When P substituting for Ge in HfGeO4 (I41/a) (1 in 8) is calculated with GGA-PBEsol (remark: doubtful: the cell isn't fully relaxed), the computed largest spacing between adjacent energy levels near the Fermi level is 4.022 eV and the computed energy gap between occupied and unoccupied states is 0.000 eV.
We ran HSE06 on Ge (P43212) and found that its computed largest spacing between adjacent energy levels near the Fermi level is 0.982 eV and its computed energy gap between occupied and unoccupied states is 0.982 eV.